BiO2 [C2/c], -3% biaxial strain in the (100) plane | r²SCAN | average in-plane stress (tensile positive) -6.016 GPa
CsBe4As3 [P4/mmm] | r²SCAN | electron effective mass m* 0.36 mₑ
NbAu₂Co [P4/mmm], cell parameters taken from NbIr₂Co | LDA | DOS near EF (about ±0.2 eV) 1.584 states/eV per atom | avg. Fermi velocity vF 2.036 10⁵ m/s | maximum local spin moment 0.000 μ_B
MgFeRh₄Al₂ [P4/mmm] | HSE06 | net magnetic moment μ 0.59 μB per atom
Bi₂SO₅ [P1], at p = 7.5 GPa | mBJ | electron effective mass m* 0.75 mₑ
C₅H₅Br₂N [Pca2₁] | evGW0@r2SCAN | computed direct band gap 5.580 eV
CaAg₆Sb₂ [P4/mmm] | MACE-MPA-0 (machine-learned potential) | lowest optical phonon frequency at Γ (imaginary shown as negative) 45.48 cm⁻¹
bixbyite indium sesquioxide [Ia3̄], +1.5% biaxial strain parallel to (111) | PBEsol | computed direct band gap 0.974 eV [experiment: unstrained In2O3 (bixbyite, Ia-3): band gap = 2.9 eV]
Mn₄CoPtNi₄ [P4/m], +3% equibiaxial strain in (001), other strain components zero | PBEsol (remark: not the ground state) | DOS near EF (about ±0.2 eV) 1.011 states/eV per atom | spin polarization ratio near the Fermi energy 15.29 % | maximum local spin moment 3.227 μ_B | strain energy per atom 21.49 meV/atom | average in-plane stress (tensile positive) 8.961 GPa
Y₂Ni₃MnGe₄ [P4̄m2] | PBEsol | unit-cell edge length a 3.986 angstrom | lattice parameter c 9.890 angstrom | density 7.392 g/cm3 | average nearest-neighbor distance 2.495 angstrom
La₂CdZnAs₂O₂ [P4̄m2] | PBEsol | ΘD (elastic) 288.6 K
lead zirconium oxide [P2₁/m] | r²SCAN | density 8.218 g/cm3 | average nearest-neighbor distance 2.127 angstrom | unit-cell edge length a 5.632 angstrom | lattice constant b 3.486 angstrom | lattice parameter c 7.174 angstrom | β (conventional cell) 96.30 degrees [experiment: PbZrO3 (Pbam): density = 8.3 g/cm³]
stannite Cu₂CdGeTe₄, +1.2% biaxial strain parallel to (001) | PET-OMAD-S (machine-learned potential) | strain energy per atom 1.353 meV/atom | average in-plane stress (tensile positive) 0.644 GPa
hcp nickel, +3% [0001] uniaxial strain, lateral dimensions fixed | PBEsol | average nearest-neighbor distance 2.446 angstrom | shortest bond length from Ni to its first coordination sphere 2.446 angstrom | distance from Ni to its farthest first-shell neighbor 2.504 angstrom
UBi₂O₆ [P3̄m1], +0.5% biaxial strain parallel to (0001) | PET-MAD-S 1.6+D3(BJ) (machine-learned potential) | strain energy per atom 0.588 meV/atom | average in-plane stress (tensile positive) 1.356 GPa
α2-trititanium aluminide, -1.2% biaxial strain parallel to (101̄0) | HSE06 | computed bandgap energy 0.00 eV [experiment: unstrained Ti3Al (P63/mmc): band gap = 0 eV (metallic, no gap)]